indium phosphide, fluorine-for-phosphorus substitution (F_P), neutral, F relaxed off the site, like an interstitial beside a vacancy by hybrid DFT (HSE06) -> distance from F to In (the 2 nearest In among the neighbors of F and of its starting site) 2.22 Å, distance from F to In (the 3rd to 4th nearest In among the neighbors of F and of its starting site) 3.11 Å
bixbyite indium oxide, fluorine-for-oxygen substitution (F_O), charge +1 by DFT (r2SCAN) -> distance from F to In (the 4th nearest In) 2.43 Å, stretching force constant between F and In (the 4th nearest In) 0.4 eV/Å²